Computed values

Compound & Space group & Functional & net magnetization [μ_B/atom] \\
\hline
Rb12Cu4ZnNb6Te24 & C2, monoclinic & r2SCAN+rVV10 & 0.0 \\
LuHfN2 & I4_1/amd, tetragonal & DFT (r2SCAN) & 0.0 \\